{"formula": "Mn6N", "sg": "P-31m", "case": "-0.8% biaxial strain in the (0001) plane", "xc": "HSE06 hybrid DFT", "theoretical E_gap [eV]": 0.0}
{"formula": "Sb4Te4SeS", "sg": "P2/m", "xc": "HSE06+D3(BJ)", "theoretical E_gap [eV]": 0.1}